When a (10-10)-oriented In2Sn7 surface (P-31m) (14.8 Å film) is calculated with r²SCAN, the work function is 4.08 eV. When a (10-10)-oriented InBiO2 surface (P63/mmc) (5.8 Å film) is calculated with r²SCAN (remark: doubtful), the work function is 3.82 eV. We ran BEEF-vdW on a (110) film of Hf3Nb2C3N2 (about 9 Å thick (on the ordered crystal's own axes), with Ge for the outermost C) and found that its work function is 4.65 eV. We ran mBEEF on a (0001)-oriented film of Ca4Pt2Pd (about 8 Å thick (on the ordered crystal's own axes), with Mg for the outermost Ca) and found that its work function is 3.69 eV.